Simulation summary

formula & space group & case & method & remark & result \\
\hline
surface-hydroxylated m-HfO₂(1̄11) (2.3 OH_t and 2.3 OH_br per nm²) & - & Ru atom (in C8H8O2Ru; bonded to 6 C, and to O of the surface) of the adsorbed product of the step Ru(chd)(CO)3 → Ru(chd)(CO)2* + CO (chd = 1,3-cyclohexadiene), adsorbed at an areal density of 0.76/nm² & r²SCAN on r²SCAN+rVV10 geometries & the product may have lower forms & Bader atomic charge q(Ru) in the electronic ground state 0.82 e; Bader charge on Ru in the core-hole state, including the charge of the hole 0.46 e; adsorbate's uptake of Bader electrons in response to core ionisation (overstates the charge transfer) 0.17 \\
dissociation of adsorbed MoO(CH₃)Cl₂ into adsorbed MoO(CH₃)Cl and Cl on Mo(110) & - & - & RPBE//rev-vdW-DF2 & a bond is so stretched that an adsorbate may be little more than its pieces & barrier height from the adsorbed reactant to the transition state 0.17 eV \\
Si0.5Ge0.5(100)-(2×1), with one H on each dimer atom & - & reaction Ge-H* + GeH4 → Ge-GeH3* + H2, 1.22 nm² cell & r²SCAN+rVV10 & this method missed its lab check on barriers; one random arrangement of the alloy & activation barrier from the adsorbed state 2.04 eV; saddle-point energy relative to the isolated reactants 1.83 eV \\
gallium(III) antimonide & F4̄3m & APB on (110) & LDA on r²SCAN geometries & not checked against measurements & planar fault energy 177 mJ/m² \\
amorphous InGaZnO4 (cooled at 270 K/ps) & - & Ga atom (with a share of the trapped electrons; neighbours O at 1.89, 1.89 and 1.95 Å; nearest metal Zn at 2.53 Å; 1.45 Å from the defect) at an O vacancy (charge 0; the missing O was bonded to 1 In, 1 Ga and 2 Zn; nearest metals Ga at 1.5 Å, Zn at 1.8 Å, In at 2.3 Å, Zn at 2.6 Å and Ga at 3.4 Å) & LAK ΔSCF on r²SCAN geometries & not checked against measurements; a learned potential made the glass; the structure isn't a minimum in HSE06; includes a lasting rearrangement of the glass & Ga 2p XPS binding energy shift vs. the mean over Ga atoms in the defect-free film -0.91 eV \\
layered hexagonal Al₀.₇₅Sc₀.₂₅N alloyed with Ga (16.7% of the cation sublattice), flat layers imposed & - & zero stress, one Al₂₈Sc₁₂Ga₈N₄₈ special quasirandom structure (SQS) & r²SCAN+rVV10 & the same calculation in HSE06 missed its lab check & calculated VBM–CBM gap (counting any defect levels) 2.3 eV \\
one CO molecule on freestanding N-doped porous graphene (pore of one missing six-atom ring, 6 substitutional N atoms at the rim) & - & at the TS for diffusion through the layer & r²SCAN+rVV10 & - & enlargement of the opening, measured as the mean in-plane movement of the guest's nearest neighbours away from it 0.01 angstrom; maximum displacement d_max of any atom in the sheet 0.01 angstrom; substrate deformation energy 0.01 eV; total spin moment M_s 0.00 μ_B \\
(Sr, Zr)-codoped w-AlN with Sr on 25% and Zr on 25% of cation sites & - & unstressed single-domain crystal, disorder represented by a single Al₂₄Sr₁₂Zr₁₂N₄₈ quasirandom cell & r²SCAN+rVV10 & this method missed its lab check & piezoelectric coefficient d33 27.4 pm/V; piezoelectric coefficient d31 -9.6 pm/V; piezoelectric coefficient d15 -5.5 pm/V; d33,f with in-plane substrate clamping, along c 14.23 pm/V \\